First-principles data

Crystal & Case & measured & Method & Remark & Highest zone-center phonon frequency [cm-1] \\
\hline
L1₂-ordered Pt3Ag & +2.4% biaxial strain in the (001) plane, other dimensions held & - & DFT (LDA) & without LO-TO splitting & 194 \\
BC8 Si & at 2 GPa & Si (Fd-3m) at ambient pressure: highest zone-centre phonon = 520 cm⁻¹ (Raman scattering) & DFT (LDA) & without LO-TO splitting & 478 \\